| Formula | Symmetry | System | Functional | Remark | Quadrupole coupling eQVzz/h of ²⁷Al [MHz] | Net spin on the atom (in its Voronoi cell) [electrons] |
|---|---|---|---|---|---|---|
| wurtzite AlN | P63mc | Li on Al's site next to interstitial H, charge +1, spin 1, about Cs symmetry, nucleus: Al with 4 N at 1.87 to 1.90 Å, 1.9 Å from the atom with the most spin, mean of 4 alike | r²SCAN on HSE06 geometries | the ground state is unsure | 3.77 | -0.004 |
| corundum (Al2O3) | - | N_O–Mg_Al pair, charge +3, spin 1/2, about C1 symmetry, nucleus: Al with 5 O at 1.73 to 1.92 Å, 2.34 Å from the atom with the most spin | PBEsol on HSE06 geometries | - | -5.18 | 0.013 |